First-principles data

SrAg9Zn3 (C2/m), neutral Zn vacancy (10-fold site), 26-atom cell | r2SCAN+D4 | density of states within about 0.4 eV of the Fermi level 0.314 states/eV per atom
K3Na3Bi2 (P3m1), (11-20) surface, 8.4 Å film | r2SCAN | surface energy 0.32 J/m²